Simulation summary

We ran PBEsol on Sc4S3O4 (Amm2) and found that its transverse speed of sound in a polycrystal is 3.640 km/s and its elastic Debye temperature is 505.8 K.

We ran HSE06 on WNb2HfO10 (P4mm) and found that its density is 5.823 g/cm³, its mean distance to the nearest neighbour is 1.835 Å, its lattice constant a is 7.097 Å, its lattice constant c is 4.009 Å and its mean distance from the Nb site to its 4 nearest neighbours is 1.842 Å.